* Mg₃Zn₇Al₂ (R3̄m): r2SCAN meta-GGA intensity reflection coefficient at 450 nm 79 %, intensity reflection coefficient at 550 nm 77 %, intensity reflection coefficient at 633 nm 78 %, intensity reflection coefficient at 650 nm 79 %